DFT results

[r2SCAN+rVV10] Cu(111) with 4.6 F per nm² on its terrace, etch step *CuF + *F → CuF2(g) (the Cu is an adatom, and takes F from the terrace), 0.88 nm² cell (remark: not checked against measurements; the open-shell product is less sure): ΔE_rxn (to separated products) = 2.71 eV, energy change on desorption of the gaseous product = 3.13 eV
[DFT (r2SCAN)] intermetallic Ni2Al3 (P-3m1), oxygen interstitial migration, rate-limiting transition state for 3D diffusion, O with 3 Al and 2 Ni neighbors: minimum O-Al distance = 1.71 Å, minimum O-Ni distance = 1.87 Å, distance from O to the nearest ideal Al lattice site = 1.37 Å, site-to-site distance d for the O jump = 2.33 Å
[DFT-PBEsol] intermetallic Ag2ScAl (Fm-3m) (remark: not checked against measurements): ρλ at constant λ = 13.6 ×10⁻¹⁶ Ω m²
[DFT-PBEsol] wurtzite GaN alloyed with Yb at 25% of the cation sites, cell relaxed to zero stress, single Ga36Yb12N48 SQS, lowest-energy polarization inversion path found with no imposed uniformity, 48 f.u. (remark: not checked against measurements): polarization reversal barrier = 79.4 meV per formula unit
[r2SCAN+rVV10//rev-vdW-DF2] NH3* on Pt(111) (remark: the same calculation in rev-vdW-DF2 missed its lab check): energy of adsorption (negative = exothermic) = -1.36 eV
[B2GP-PLYP-D3(BJ)//ωB97X-D3(BJ)] gas-phase ion-pair formation e⁻ + GeEt → Ge⁻ + C2H5⁺ + e⁻ (remark: not checked against measurements): 0 K thermochemical threshold energy = 9.35 eV
[r2SCAN on HSE06 geometries] α-quartz germanium dioxide (P3121), boron at the germanium position (BGe), charge +1, spin 1, about C1 symmetry, nucleus: O with 1 B at 1.56 Å and 1 Ge at 1.90 Å, with the most spin (remark: a lower, rearranged state exists; in a test radical the isotropic part was over 25% off the all-electron value): a_iso(¹⁷O) = -47.2 MHz, ¹⁷O anisotropic hfi parameter (A∥ − a)/2 = -57.2 MHz
[DFT (LDA)] anatase-type TiO2 doped with 1 Ti-site Dy and 1 O-site F per 8 formula units, minimum-energy configuration among those tried, stress σ = 0, SG Cm, ideal anatase axes a ≤ b (remark: the same calculation in PBEsol on the r2SCAN+rVV10 structure missed its lab check; the anatase cell is probably only metastable): ε∞ along a = 5.78, ε∞ (E ∥ b) = 6.27, ε^∞_cc = 5.68
[rev-vdW-DF2//r2SCAN+rVV10] amorphous HfO2 with 6.7 OH per 100 Å² of surface, reaction MoCl5 → MoCl4* + Cl* at a full inhibitor layer of 3-hexyne (bound by hexyne + H* → C6H11*; 2.5 per nm²), slab cell with a surface area of 1.19 nm² (remark: not checked against measurements; an unconfirmed saddle; includes a rearrangement of the surface; one patch of a glass that a learned potential made): ETS − E(separated reactants) = 0.28 eV, ETS(inhibited) − ETS(uninhibited), each at its best site = 2.44 eV
[ωB97X-D3(BJ)] gaseous SiCl2(NCMe)⁻, doublet, in loosely held pieces, anion of: (acetonitrile)dichlorosilicon: stockholder (Hirshfeld) charge on Si = -0.23 e, Hirshfeld net atomic charge on each chlorine = -0.32 e, Hirshfeld spin density on Si = 0.79, spin population (Hirshfeld) of each chlorine atom = 0.08
[LAK on r2SCAN geometries] amorphous oxide with a metal composition of In:Ga:Zn = 2:1:2, Zn atom (bonded to 4 O at 1.95 to 1.99 Å), quenched structure 2, no defects (remark: such values missed their lab check; a learned potential made the glass): ⁶⁷Zn NQCC (C_Q) = 14.8 MHz
[HSE06 on r2SCAN geometries] excess Mg atom in non-crystalline AlN, defect charge 0, energetically preferred site of each cell, arithmetic mean over cells (remark: not checked against measurements; a learned potential made the glass): solution energy with a gas-phase Mg atom as reference = -0.73 eV
[ωB97M-V//r2SCAN+rVV10 with a CCSD(T) cluster correction] β-Si3N4(0001) with 6.0 Si-H/nm² and 6.0 NH/nm², reaction Si-H* + SiMe3(NMe2) → Si-NMe2* + SiHMe3 (SiMe3(NMe2) = (dimethylamino)trimethylsilane), slab cell with a surface area of 1.50 nm² (remark: not checked against measurements): final-state energy with products adsorbed, relative to reactants at infinite separation = -0.73 eV, reaction energy including product desorption, relative to the separated reactants = -0.24 eV, gaseous product desorption energy = 0.50 eV
[r2SCAN-D4/SMD//B3LYP-D4] the aqueous cleavage of the Si-O bond of Si(OH)2F-OH by HF, 3 further explicit waters, etchant at 1 mol/L, associative path (remark: this method missed its lab check; the change with temperature is unreliable): log10 of the Eyring rate constant per bond (s⁻¹) at 80 °C and 1 M etchant = 6.6
[hybrid DFT (HSE06)] zinc-blende InP (F-43m), Cl on P's site, with the pure elements as reservoirs (remark: not checked against measurements): ΔHf (EF = E_VBM + Eg/2) = -0.15 eV, most stable charge state with the Fermi level at midgap = 2 e, E_f(q = +2, EF = E_VBM) = -1.56 eV, E_f(q = 0, EF = E_VBM) = 1.11 eV
[r2SCAN+rVV10//rev-vdW-DF2] CCHCHCHC(C)O* + O* → CCHCHCC(C)O* + OH* step on the (211) surface of Ir (remark: not checked against measurements): reaction energy relative to isolated adsorbed species, without coadsorbate interactions = 0.08 eV